[HSE06] baddeleyite (ZrO₂), C at an interstitial site (Cᵢ), charge +3, spin 1/2, about C1 symmetry, nucleus: Zr with 7 O at 2.03 to 2.25 Å and 1 C at 2.65 Å, 2.65 Å from the atom with the most spin (remark: this charge is never the stable one; the isotropic part is numerically unsure by about 3 MHz; the isotropic part lacks core polarization): ⁹¹Zr hyperfine interaction tensor eigenvalue closest to zero = -8.38 MHz, zirconium-91 principal hyperfine coupling (intermediate in magnitude) = -10.0 MHz, ⁹¹Zr hyperfine interaction tensor eigenvalue of greatest magnitude = -11.0 MHz